DFT results

According to LDA, 4H-germanium (remark: doubtful: it includes the strain energy of another functional's geometry) has an energy relative to the P43212 structure of -100.7 meV/atom.
According to r²SCAN, fluorite-type SiO2 (space group Fm-3m) (remark: doubtful: it includes the strain energy of another functional's geometry) has an energy relative to the P43212 structure of 1296 meV/atom.